Calculated properties

We ran PBEsol on SrMg<sub>6</sub>Ag<sub>2</sub> (P4/mmm, tetragonal) and found that its density of states within about 0.4 eV of the Fermi level is 0.426 states/eV per atom. We ran LDA on BaNb<sub>4</sub>O<sub>6</sub> (P4/mmm, tetragonal) and found that its density of states within about 0.4 eV of the Fermi level is 0.283 states/eV per atom. When neutral V<sub>Au</sub> (5-fold site) in Sr<sub>2</sub>Au<sub>3</sub>AgGa<sub>4</sub> (P-4m2, tetragonal) (30-atom host supercell) is calculated with vdW-DF-C09, the density of states within about 0.4 eV of the Fermi level is 0.462 states/eV per atom. When neutral V<sub>Ag</sub> (site 1 of 2) in Ag<sub>3</sub>GaAl<sub>2</sub> (Pmmn, orthorhombic) (24-atom host supercell) is calculated with PBEsol (remark: doubtful), the density of states within about 0.4 eV of the Fermi level is 0.253 states/eV per atom. When neutral Se<sub>Pd</sub> in PdCu<sub>2</sub>Se<sub>4</sub> (Imma, orthorhombic) (28-atom host supercell) is calculated with PBEsol, the density of states within about 0.4 eV of the Fermi level is 0.606 states/eV per atom. When neutral V<sub>La</sub> (site 2 of 2) in LaZnAl (Imm2, orthorhombic) (24-atom host supercell) is calculated with r²SCAN+D3(BJ)-ATM (remark: doubtful: the average over energy may be far from the value at the Fermi level itself, and can even change the other way), the density of states within about 0.4 eV of the Fermi level is 0.497 states/eV per atom. When Zn<sub>Co</sub> in Heusler Co<sub>2</sub>FeSi (1-in-16 replacement) is calculated with MGGAC, the density of states within about 0.4 eV of the Fermi level is 0.290 states/eV per atom, the spin polarisation near the Fermi level is -5.02 %, the net spin moment of the cell is 46.97 μB and the largest spin moment on one atom is 3.173 μB. We ran r²SCAN on Li substituting for Si (next to 4 Hf and 4 Si) in HfSi2 (C2/c) (1 in 20) and found that its density of states within about 0.4 eV of the Fermi level is 0.212 states/eV per atom. We ran HISS on Ta<sub>8</sub>V<sub>3</sub>Mo (I4mm, tetragonal) and found that its density of states within about 0.4 eV of the Fermi level is 0.829 states/eV per atom and its energy of mixing from Ta2Mo and Ta2V in the P4/mmm structure is -7.264 meV/atom. When Br<sub>Te</sub> (3-fold site) in δ-Sb<sub>2</sub>Te (1-in-12 replacement) is calculated with rVV10, the density of states within about 0.4 eV of the Fermi level is 0.349 states/eV per atom. When Mg<sub>2</sub>IrSi<sub>2</sub> (P4/mbm, tetragonal) is calculated with r²SCAN, the density of states within about 0.4 eV of the Fermi level is 0.164 states/eV per atom. When ordered MoS0.5Te0.5Se (Pm) is calculated with LDA, the density of states within about 0.4 eV of the Fermi level is 0.358 states/eV per atom. We ran r²SCAN on Ti2As (Pnma) and found that its density of states within about 0.4 eV of the Fermi level is 0.770 states/eV per atom. We ran r²SCAN on AgNiPtO4 (Imma) and found that its density of states within about 0.4 eV of the Fermi level is 0.223 states/eV per atom, its spin polarisation near the Fermi level is 64.13 % and its largest spin moment on one atom is 1.050 μB. We ran LDA on I<sub>Te</sub> (next to 3 Mo) in MoVS<sub>3</sub>Te (P3m1, trigonal) (25% I substitution) and found that its density of states within about 0.4 eV of the Fermi level is 0.563 states/eV per atom, its net spin moment of the cell is 0.000 μB and its largest spin moment on one atom is 0.000 μB. When Si substituting for As (9-fold site) in SrRh6As4 (P-6m2) (1 in 12) is calculated with PBEsol, the density of states within about 0.4 eV of the Fermi level is 0.461 states/eV per atom. When HfTiZr<sub>2</sub>Co<sub>2</sub>Si<sub>4</sub> (C222, orthorhombic) is calculated with HSE06, the density of states within about 0.4 eV of the Fermi level is 0.401 states/eV per atom, the spin polarisation near the Fermi level is 27.57 %, the largest spin moment on one atom is 1.869 μB and the energy of mixing from HfZrCoSi2 and TiZrCoSi2 in the I-4m2 structure is 8.012 meV/atom. We ran TM on Au<sub>Pd</sub> (5-fold site) in LaPd<sub>2</sub>Al<sub>4</sub>Si (P4/nmm, tetragonal) (1-in-8 replacement) and found that its density of states within about 0.4 eV of the Fermi level is 0.348 states/eV per atom. We ran PBEsol on HfCuAl2 (P4/mmm) and found that its density of states within about 0.4 eV of the Fermi level is 0.373 states/eV per atom. We ran r²SCAN on NaNi<sub>2</sub>In<sub>2</sub> (P-1, triclinic) and found that its density of states within about 0.4 eV of the Fermi level is 0.573 states/eV per atom, its shear modulus (Hill average) is 20.34 GPa, its Young's modulus (Hill average) is 54.73 GPa, its Poisson's ratio (Hill average) is 0.345, its longitudinal speed of sound in a polycrystal is 3.722 km/s and its transverse speed of sound in a polycrystal is 1.810 km/s. When a sheet of Sb3Se4 is calculated with HSE06 (remark: doubtful), the density of states within about 0.4 eV of the Fermi level is 0.290 states/eV per atom. When Ti<sub>5</sub>Pd (Cmmm, orthorhombic) is calculated with PBEsol, the density of states within about 0.4 eV of the Fermi level is 1.443 states/eV per atom. We ran HSE12s on Mo<sub>Au</sub> in β-Ti<sub>3</sub>Au (12.5% Mo substitution) and found that its density of states within about 0.4 eV of the Fermi level is 0.837 states/eV per atom. When SrSn<sub>4</sub> (C2/c, monoclinic) is calculated with PBEsol, the density of states within about 0.4 eV of the Fermi level is 0.469 states/eV per atom.